Simulation summary

* ditungsten nitride (I41/amd), free-standing 0.78 nm diameter [110] nanowire, 24 atoms per unit cell, composition W16N8, T = 300 K, transport along the wire axis: r2SCAN meta-GGA (remark: not checked against measurements; partly reconstructed from the ideal cut; magnetic here, unlike the bulk, perhaps spuriously; functionals differ widely on its moments; its moments gain little, and may vanish with more k-points) conductance in the ballistic limit 1.46 G₀, ballistic conductance per unit area 0.237 ×10¹⁵ S/m², ballistic G/A as a fraction of the bulk value 0.272, fraction of bulk conductivity at the same constant scattering time 0.0954, relative contribution of the majority spin channel to the total ballistic conductance 63 %